Calculated properties

crystal	symmetry	theory	remark	result
P63/mmc Ti(0001) on Fd-3m La2Hf2O7(110)	-	r2SCAN+rVV10	this method failed a lab check: work of separation	work of separation 1.55 J/m^2
BiOBr/HfSeS heterobilayer	-	r2SCAN+rVV10 with HSE06 band edges	-	CBO (top layer relative to the bottom layer) -0.0994 eV
NiAs/AlGaAs₂(110) Schottky contact	-	r²SCAN	-	interfacial energy 1.02 J/m^2
GaN/In0.0625Al0.8125Ga0.125N on GaN(0001)	-	HSE06 + spin-orbit coupling	this method failed a lab check: barrier for holes	VBO (first layer relative to the second layer) 0.462 eV
Ta₆CN₂	P312	r2SCAN+rVV10	-	formation energy -1.0 eV per atom
cubic Nb₃Sn(110)/cubic BeSe(110) junction	-	r2SCAN+rVV10	-	shortest interatomic distance across the interface 2.39 Å; interface dipole -0.520 eV
cubic InSb(110)/cubic Ge(110) junction	-	r2SCAN+rVV10	-	work of separation 1.16 J/m^2; shortest interatomic distance across the interface 2.59 Å; interface dipole -0.438 eV
cubic NaF(100)/hexagonal WSe₂(0001) junction	-	r2SCAN+rVV10 with HSE06 band edges	-	VBO (film relative to the substrate) -3.46 eV; CBO (film relative to the substrate) 3.96 eV
SrPbCdO₄	Pmc2₁	r²SCAN	-	formation energy -1.7 eV per atom
P3121 GeO2(10-10) on Pmc21 ScAlN2(100) [wurtzite (11-20)]	-	r2SCAN+rVV10 with HSE06 band edges	-	VBO (film relative to the substrate) -2.07 eV; CBO (film relative to the substrate) -0.843 eV
Fm-3m Cu(100) on Pnma YAlO3(100)	-	r2SCAN+rVV10	-	shortest interatomic distance across the interface 2.03 Å; interface dipole 0.996 eV
ScTi₁₄Re₅OsB₁₈	Amm2	PBEsol	-	formation energy -0.9 eV per atom
cubic CaO(100)/cubic GaP(100) junction	-	r2SCAN+rVV10 with HSE06 band edges	-	VBO (film relative to the substrate) -2.80 eV; CBO (film relative to the substrate) 0.301 eV
cubic SrO(100)/rhombohedral KHoS₂(10-11) junction	-	r2SCAN+rVV10 with HSE06 band edges	4f levels left out	VBO (film relative to the substrate) 0.626 eV; CBO (film relative to the substrate) 2.22 eV
Ge₂SiAs₄	I-4	r²SCAN	-	modulus of rigidity (G) 36 GPa; Young's modulus 89 GPa
SiO₂(100) [P4₁2₁2]/triclinic HfZrO₄(101) [baddeleyite (-101)] junction	-	r2SCAN+rVV10	-	work of separation 3.23 J/m^2; shortest interatomic distance across the interface 1.63 Å; interface dipole 5.30 eV